Computed values

DFT-PBEsol run on Mo self-adatom on Mo(100) (remark: probably depends on the cell's size) finished: d_min(adatom–Mo) at the lowest-energy adsorption site = 2.51 Å, vertical distance above the outermost atom of the clean surface, at the minimum-energy site = 1.40 Å, Bader charge at the preferred adsorption site = -0.25 e, unsigned Hirshfeld spin moment of the adatom in its ground-state adsorption site = 0.00 Bohr magnetons